Simulation summary

formula	symmetry	case	observed	method	remark	result
tetragonal lanthanum carbide(001)	I4/mmm	13.1 Å thick layer	-	PBE+D3	-	work function 3.95 eV
Al2PSb(11-20)	R3m	14.4 Å thick layer	-	PBE	doubtful: it includes the strain energy of another functional's geometry	surface energy 0.56 J/m2
MgCd2O3(10-10)	P-3m1	5.6 Å thick layer	-	LDA	-	electron affinity 5.32 eV
LaPd2Ga3	P6/mmm	neutral Ga vacancy, 36-atom cell, from the pure elements	-	MACE-MPA-0 (machine-learned potential)	-	formation energy 1.15 eV
NaAlGe	P4/nmm	(100) surface, 12.4 Å film	-	MS2	-	density of states within about 0.2 eV of the Fermi level 0.065 states/eV per atom
HfIrSi2	Pmn21	(110) surface, 9.9 Å film	-	PBEsol	-	work function 4.76 eV
ζ-Nb4C3	-	point defect O_C (site 2 of 2), 1 of 12 replaced	-	PBEsol	doubtful: the average over energy may be far from the value at the Fermi level itself, and can even change the other way	density of states within about 0.4 eV of the Fermi level 0.358 states/eV per atom
AgSnSe2 (silver tin diselenide)	R-3m	neutral point defect Ag_Sn, supercell size: 28 atoms, reference: pure elements	-	PBE	-	formation energy 1.17 eV
BiSb3Te6	Cm	neutral point defect Sb_i, supercell of 30 atoms	-	r²SCAN	-	density of states within about 0.4 eV of the Fermi level 0.243 states/eV per atom
monoclinic nickel tungsten oxide	-	neutral point defect V_Ni, supercell of 24 atoms	-	PBEsol	not the ground state	net spin moment of the cell 4 μB; largest spin moment on one atom 1.175 μB
Co (cobalt metal)	-	(0001)-oriented slab, roughly 12 Å in thickness, outermost Co sites occupied by Rh	-	PBE	-	work function 5.21 eV
ZnS (zinc monosulfide)	I-4m2	neutral point defect V_Zn, -1% biaxial (001) strain, 32-atom supercell, S-rich conditions	-	SevenNet-0 (machine-learned potential)	-	formation energy 1.56 eV
Pb3SSeTe	P3m1	point defect Al_Pb (next to 3 S and 3 Te), 1 of 12 replaced	-	HSE06	doubtful	net spin moment of the cell 0.500 μB; largest spin moment on one atom 0.046 μB
GeSb2Se4	R3m	neutral Ge vacancy, 28-atom cell, from the pure elements	-	PET-MAD-S 1.6 (machine-learned potential)	doubtful: it includes the strain energy of another functional's geometry	formation energy 1.02 eV
K4IrO4	I4/m	-	-	LDA	-	calculated widest gap near the Fermi level 0.368 eV; calculated gap between filled and empty levels 0.166 eV
PtNi3Al4(110)	P4/mmm	4.1 Å thick layer	-	LDA	-	work function 4.87 eV
Si2C	C2221	(010) surface, 11.0 Å film	-	r²SCAN	-	calculated band gap 0.00 eV
MnSe2 (manganese diselenide)	Pa-3	(001) surface plane, 8.7 Å thick layer	-	LDA	not the ground state	density of states within about 0.2 eV of the Fermi level 0.704 states/eV per atom; spin polarisation near the Fermi level -57.88 %; largest spin moment on one atom 3.239 μB
WMo2S3Se3	Cm	-	-	PET-OMAD-S+D3(BJ) (machine-learned potential)	-	formation energy -0.86 eV/atom
chalcopyrite silver gallium disulfide(110)	I-42d	8.2 Å thick layer	-	r2SCAN+D4	-	electron affinity 4.04 eV
niningerite (magnesium monosulfide)	-	(001) surface plane, 15.7 Å thick layer	-	r2SCAN+rVV10	-	calculated smallest direct gap 3.685 eV
CuO (copper monoxide)	P4_2/mmc	-	-	WC	doubtful: the average over energy may be far from the value at the Fermi level itself, and can even change the other way	density of states within about 0.4 eV of the Fermi level 0.581 states/eV per atom
Hf3SSe5	R3	2D sheet, 1-layer	-	LDA	-	hole mass (harmonic mean over directions) 0.178 m_e
HfTi2N3	I4/mmm	(110) surface, 4.4 Å film	-	PBE	-	work function 2.50 eV
zinc-blende gallium monoarsenide(110)	F-43m	4.1 Å thick layer	bulk GaAs (F-43m): band gap 1.43 eV (bulk)	rSCAN	-	calculated smallest direct gap 2.041 eV
CdZnCl4	C2/m	2D sheet, 1-layer	-	HSE06@PBE	-	calculated band gap 5.43 eV
In2GaP3(010)	Imm2	18.2 Å thick layer	-	PET-OMat-S (machine-learned potential)	-	surface energy 0.62 J/m2
Be2SiGeAs4	I-4	neutral point defect V_As, supercell of 32 atoms	-	PBE	-	mean outward shift of the defect site's first shell of neighbours 0.061 Å; largest shift of a host atom 0.432 Å
Mg4Zn2S3Te3	Cm	-	-	r²SCAN	-	mean electronic relative permittivity 5.106; long-wavelength refractive index (mean over directions) 2.260
InGa2Al2N5	Cm	point defect C_N (site 5 of 5), dopant: C, 10%	-	PBEsol	doubtful: the moment doesn't fit the electron count, so bands are partly filled on this k-mesh	net spin moment of the cell 0.875 μB; largest spin moment on one atom 0.250 μB
Janus SnSSe	P3m1	sheet, 1 layer	-	HSE06	doubtful	electron affinity 5.19 eV
LaB4C2	Amm2	-	-	vdW-DF-C09	doubtful	density of states within about 0.4 eV of the Fermi level 0.206 states/eV per atom